VAsCl (space group P3m1)
functional: MS2
electronic density of states near the Fermi level (within about 0.2 eV): 0.476 states/eV per atom
spin polarization near the Fermi level: -25.72 %
maximum spin magnetic moment on a single atom: 0.961 μB